Simulation summary

formula & functional & remark & result \\
\hline
Fe adatom at a close-packed Ni(100) step & transition-state theory on r2SCAN+rVV10 with RPBE's prefactor & this method missed its lab check on barriers & rate constant k(25 °C) per path for hops along the step's lower edge 51000 s⁻¹; rate constant k(100 °C) per path for hops along the step's lower edge 2e+06 s⁻¹; rate constant k(250 °C) per path for hops along the step's lower edge 1.3e+08 s⁻¹; rate constant k(400 °C) per path for hops along the step's lower edge 1.3e+09 s⁻¹ \\
single manganese adatom at an A-type step, with its square microfacet, on Al(111) & transition-state theory on r2SCAN+rVV10 & this method missed its lab check on barriers; the adatom is metastable, as it's lower once it enters or rearranges the surface & rate constant k(25 °C) per path for hops along the step's lower edge 690000 s⁻¹; rate constant k(100 °C) per path for hops along the step's lower edge 1.5e+07 s⁻¹; rate constant k(250 °C) per path for hops along the step's lower edge 5.4e+08 s⁻¹; rate constant k(400 °C) per path for hops along the step's lower edge 3.9e+09 s⁻¹ \\
a single Pt adatom at an A step (with a square microfacet) of Zn(0001) & transition-state theory on PBEsol & the same calculation in r2SCAN+rVV10 missed its lab check on barriers; the adatom is metastable, as it's lower once it enters or rearranges the surface; probably depends on the cell's size; the prefactor is assumed, and may be tenfold off; only a scale, as the barrier is under 3 kT & rate constant k(400 °C) per path for hops along the step's lower edge 1e+12 s⁻¹ \\
single Pd adatom at a close-packed step of fcc Co(100) & transition-state theory on r2SCAN+rVV10 with RPBE's prefactor & this method missed its lab check on barriers & rate constant k(25 °C) per path for hops along the step's lower edge 6.4e+07 s⁻¹; rate constant k(100 °C) per path for hops along the step's lower edge 5.4e+08 s⁻¹; rate constant k(250 °C) per path for hops along the step's lower edge 6e+09 s⁻¹; rate constant k(400 °C) per path for hops along the step's lower edge 2.3e+10 s⁻¹ \\
single copper adatom at an A-type step, with its square microfacet, on Ti(0001) & transition-state theory on r2SCAN+rVV10 with PBEsol's prefactor & this method missed its lab check on barriers & rate constant k(25 °C) per path for hops along the step's lower edge 1e+07 s⁻¹; rate constant k(100 °C) per path for hops along the step's lower edge 1.3e+08 s⁻¹; rate constant k(250 °C) per path for hops along the step's lower edge 2.3e+09 s⁻¹; rate constant k(400 °C) per path for hops along the step's lower edge 1.1e+10 s⁻¹ \\
isolated Zr(ads) at step B (triangular microfacet) of Rh(111) & transition-state theory on PBEsol & the same calculation in r2SCAN+rVV10 missed its lab check on barriers & rate constant k(25 °C) per path for hops along the step's lower edge 4.4e+06 s⁻¹; rate constant k(100 °C) per path for hops along the step's lower edge 5.6e+07 s⁻¹; rate constant k(250 °C) per path for hops along the step's lower edge 1e+09 s⁻¹; rate constant k(400 °C) per path for hops along the step's lower edge 5.2e+09 s⁻¹ \\
Sn adatom at a close-packed Mo(110) step & transition-state theory on r2SCAN+rVV10 & this method missed its lab check on barriers; the slab's magnetism may be an artefact & rate constant k(25 °C) per path for hops along the step's lower edge 200000 s⁻¹; rate constant k(100 °C) per path for hops along the step's lower edge 5e+06 s⁻¹; rate constant k(250 °C) per path for hops along the step's lower edge 2e+08 s⁻¹; rate constant k(400 °C) per path for hops along the step's lower edge 1.5e+09 s⁻¹ \\
isolated W(ads) at step B (triangular microfacet) of Cu(111) & transition-state theory on RPBE with r2SCAN+rVV10's prefactor & the same calculation in r2SCAN+rVV10 missed its lab check on barriers; the adatom is metastable, as it's lower once it enters or rearranges the surface; functionals disagree on its spin & rate constant k(25 °C) per path for hops along the step's lower edge 3.3e+07 s⁻¹; rate constant k(100 °C) per path for hops along the step's lower edge 2.9e+08 s⁻¹; rate constant k(250 °C) per path for hops along the step's lower edge 3.3e+09 s⁻¹; rate constant k(400 °C) per path for hops along the step's lower edge 1.3e+10 s⁻¹ \\
Ag adatom at a close-packed Au(100) step & transition-state theory on r2SCAN+rVV10 & this method missed its lab check on barriers & rate constant k(25 °C) per path for hops along the step's lower edge 2.6e+06 s⁻¹; rate constant k(100 °C) per path for hops along the step's lower edge 4.2e+07 s⁻¹; rate constant k(250 °C) per path for hops along the step's lower edge 1e+09 s⁻¹; rate constant k(400 °C) per path for hops along the step's lower edge 6.1e+09 s⁻¹ \\
single nickel adatom at an A-type step, with its square microfacet, on Hf(0001) & transition-state theory on r2SCAN+rVV10 with PBEsol's prefactor & this method missed its lab check on barriers; the slab's magnetism may be an artefact & rate constant k(25 °C) per path for hops along the step's lower edge 4.6 s⁻¹; rate constant k(100 °C) per path for hops along the step's lower edge 1100 s⁻¹; rate constant k(250 °C) per path for hops along the step's lower edge 620000 s⁻¹; rate constant k(400 °C) per path for hops along the step's lower edge 2e+07 s⁻¹ \\
a single Mo adatom at an A step (with a square microfacet) of Re(0001) & transition-state theory on PBEsol with r2SCAN+rVV10's prefactor & the same calculation in r2SCAN+rVV10 missed its lab check on barriers & rate constant k(25 °C) per path for hops along the step's lower edge 0.19 s⁻¹; rate constant k(100 °C) per path for hops along the step's lower edge 85 s⁻¹; rate constant k(250 °C) per path for hops along the step's lower edge 90000 s⁻¹; rate constant k(400 °C) per path for hops along the step's lower edge 4.3e+06 s⁻¹ \\
isolated Cu(ads) at step B (triangular microfacet) of Zr(0001) & transition-state theory on RPBE with PBEsol's prefactor & the same calculation in r2SCAN+rVV10 missed its lab check on barriers; the program warned about an electronic state; the slab's magnetism may be an artefact & rate constant k(25 °C) per path for hops along the step's lower edge 1.8e+08 s⁻¹; rate constant k(100 °C) per path for hops along the step's lower edge 1.2e+09 s⁻¹; rate constant k(250 °C) per path for hops along the step's lower edge 9.3e+09 s⁻¹; rate constant k(400 °C) per path for hops along the step's lower edge 3e+10 s⁻¹ \\
Ru adatom at a close-packed Ag(100) step & transition-state theory on r2SCAN+rVV10 & this method missed its lab check on barriers; the adatom is metastable, as it's lower once it enters or rearranges the surface & rate constant k(25 °C) per path for hops along the step's lower edge 69000 s⁻¹; rate constant k(100 °C) per path for hops along the step's lower edge 2.4e+06 s⁻¹; rate constant k(250 °C) per path for hops along the step's lower edge 1.4e+08 s⁻¹; rate constant k(400 °C) per path for hops along the step's lower edge 1.4e+09 s⁻¹ \\